r²SCAN on r²SCAN+rVV10 geometries run on clean W(110), surface W atom (bonded to 10 W, and to C and O of the adsorbate; 0.2 Å above the adsorbate-free surface's top heavy atom; one of 2 alike) beside reacted acetic acid (split into C2H4O (on W) and O (on W)), at a coverage of 0.88/nm² (remark: other products may be lower) finished: Q_Bader of W (ground state) = 0.62 e, Bader atomic charge q(W) in the core-hole final state, hole charge counted = 0.05 e, range of initial-state W 4f7/2 core-level shifts among like atoms (max − min) = 0.09 eV